Simulation summary

| compound | symmetry | system | functional | result |
|---|---|---|---|---|
| LaZrAg2Sb2 | P-3m1, #164 | - | GGA-PBEsol | frequency of the lowest Γ-point optical mode (negative values denote imaginary frequencies) 63.39 cm^-1 |
| Pb2GeSn | P3m1 | -2.4% biaxial strain in the (0001) plane, other dimensions held | GGA-PBEsol | frequency of the lowest Γ-point optical mode (negative values denote imaginary frequencies) 15.55 cm^-1 |
| Mo7Ge | Pm-3, #200 | - | GGA-PBEsol | frequency of the lowest Γ-point optical mode (negative values denote imaginary frequencies) 115.8 cm^-1; electron-phonon coupling strength λ 0.932; mean free path of electrons at room temperature 2.240 nm |
| Ir4Ni | R-3m, #166 | -3% biaxial strain parallel to (0001) | r²SCAN | frequency of the lowest Γ-point optical mode (negative values denote imaginary frequencies) 67.22 cm^-1 |